{"compound": "Cu2Y2Te", "space_group": "P-6m2, no. 187", "method": "DFT (PBEsol)", "V/N [Å^3/atom]": 22.4}
{"compound": "NS", "space_group": "P2_1/c, no. 14", "system": "under an applied pressure of 1.5 GPa", "method": "PET-OMat-S+D3(BJ) (machine-learned potential)", "V/N [Å^3/atom]": 15.4}
{"compound": "1T-HfS2", "space_group": "P-3m1", "method": "PET-OMAD-S+D3(BJ) (machine-learned potential)", "V/N [Å^3/atom]": 20.3}
{"compound": "Sn4GeTe5", "space_group": "I4", "method": "r2SCAN meta-GGA", "V/N [Å^3/atom]": 31.7}